Simulation summary

an isolated pair of neutral As and Ba atoms, lowest electronic state found, classical scattering by the repulsive part of the potential, by centre-of-mass energy / scalar-relativistic LDA (remark: not checked against measurements) / σm at 100 eV: 5.21 Å² / σm at 300 eV: 3.21 Å² / σm at 1000 eV: 1.75 Å² / σm at 3000 eV: 0.918 Å²
bare (111) face of platinum, reaction [C6H7N]* + Ru(tmm)(CO)3 → [C6H7N]Ru(tmm)(CO)2* + CO (Ru(tmm)(CO)3 = tricarbonyl(trimethylenemethane)ruthenium) at a full inhibitor layer of aniline (bound by aniline → aniline*; 1.8 per nm²), in-plane cell area 1.67 nm², pressure of the gas 10 Pa / transition-state theory on r²SCAN+rVV10 (remark: not checked against measurements; a spectator ligand has slipped on or left its metal; an unconfirmed saddle; the product can fall back, so it assumes a further step that takes 1 s; the separated products may be too high; with estimated vibrations) / log₁₀ of the net reaction rate per surface site (s⁻¹) at 150 °C, side reactions ignored: 3.3 / log₁₀ of the net reaction rate per surface site (s⁻¹) at 250 °C, side reactions ignored: 2.3 / log₁₀ of the net reaction rate per surface site (s⁻¹) at 350 °C, side reactions ignored: 0.1